Simulation summary

At the r²SCAN level, the P63mc phase of InN incorporating 2.0×10²¹ Sn atoms per cm³ in place of 6.25% of its In atoms (periodic array of neutral dopants, at the undoped r2SCAN lattice, no spin-orbit coupling) (remark: the same calculation in HSE06 missed its lab check) shows a Fermi energy E_F above the valence-band maximum (VBM) of 2.012 eV, an upward shift of the absorption onset energy of 2.210 eV, a conduction-electron optical mass m_opt of 0.576 m0 and a bare plasma energy of 2.19 eV.
At the LAK on r²SCAN geometries level, anatase TiO2 (I41/amd) with F on 3.12% of the O sites (1.8×10²¹ cm⁻³) (periodic array of neutral dopants, at the undoped r2SCAN lattice, no spin-orbit coupling) (remark: the same calculation in HSE06 missed its lab check) shows a Fermi energy E_F above the valence-band maximum (VBM) of 3.301 eV, a conduction-electron optical mass m_opt of 1.20 m0 and a bare plasma energy of 1.45 eV.